First-principles data

| Compound | Symmetry | Case | Method | Theoretical band-gap energy [eV] |
|---|---|---|---|---|
| tetragonal ZnCd₂HgTe₄ | P4̄2m | - | HSE06 | 1.17 |
| orthorhombic RuAg₆Ir₂ | Immm | - | PBEsol+DMFT | 0.00 |
| Cs2TaF2Br4 | C2/m | (110) surface, 18.3 Å film | BEEF-vdW | 0.00 |
| Mg6MnGa2 | - | (10-10) film, about 14 Å thick (on the ordered crystal's own axes), with In for the outermost Ga | HSE12s | 0.00 |
| YScS3 | Cmcm | - | SCAN | 0.81 |
| monoclinic Ga₆Te₃S₂ | C2/m | - | r2SCAN | 0.00 |
| triclinic V₂Ti₂O₇(010) slab | P1̄ | 10.0 Å film | HSE06 | 2.19 |
| monoclinic TlInCl₆ | C2 | - | r2SCAN+D3(BJ) | 2.82 |
| tetragonal TaW₂Mo₄ | I4mm | - | HSE06 | 0.00 |
| rhombohedral CuInSn(112̄0) slab | R3̄m | 8.9 Å film | PBEsol | 0.00 |
| orthorhombic Y₂ScInN₄(100) slab | Pmm2 | 11.9 Å film | HSEsol | 2.02 |
| tetragonal Ru₄FeGa₅(110) slab | P4/mmm | 8.4 Å film | HSEsol | 0.00 |
| hexagonal ZrCuGa(112̄0) slab | P6̄m2 | 6.2 Å film | HSE06 | 0.00 |
| BaSr3N2FBr | P2/m | - | B3PW91 | 3.02 |
| trigonal HfTi₂SiC₄(112̄0) slab | P3m1 | 8.4 Å film | HSE06 | 1.43 |
| monoclinic Y₂Ag₂Mg₃ | C2/m | - | LDA | 0.00 |